* La3Au3SbAs2H3 in R3: mTASK conduction-band effective mass 0.62 m_e
* HgGeS in P3m1, +2.4% equibiaxial strain in (0001): r²SCAN+rVV10 softest optical mode frequency at q = 0 (negative if unstable) 26.11 cm⁻¹
* Zr2NiSi in P21/m: r2SCAN atomic volume 17.5 Å^3/atom
* V6CuAu in Pm-3: optB88-vdW spin polarization near the Fermi level 16.37 %, largest single-site spin moment (m_max) 0.265 μ_B
* WC-type niobium(III) nitride in P-6m2, +3.6% shear deformation between [11-20] and [0001]: r2SCAN calculated bandgap 0.00 eV [lab value: unstrained NbN (phase not stated): band gap = 0 eV (a metal, no gap)]
* C15 ZrCo2 in Fd-3m, -0.8% [001] uniaxial strain: PBEsol ρ × λ parallel to the c axis 8.328 10⁻¹⁶ Ω m², E_strain 0.569 meV per atom, axial stress under uniaxial loading (tensile positive) -1.759 GPa
* ZrFeIrIn in F-43m: r2SCAN mass per unit volume 11.63 g/cm³, average nearest-neighbour interatomic distance 2.761 angstrom, lattice parameter a 6.377 angstrom, mean distance between the zirconium site and the 8 closest atoms 2.761 angstrom
* PdZn3 in Cmcm: PBEsol calculated bandgap 0.00 eV